Calculated properties

Calculations on Pd incorporated on the Ag sublattice (site 2 of 5) in SrLaAg10 in Pmmm, #47 (sublattice concentration 1/20) with r2SCAN yield a substitution energy of -0.52 eV.
With r2SCAN+SOC, we obtain for P substituting for Se (6-fold site) in Ba3MgY3Se8 in R-3m (1 in 16) (remark: doubtful: it includes the strain energy of another functional's geometry) a substitution energy of 0.76 eV.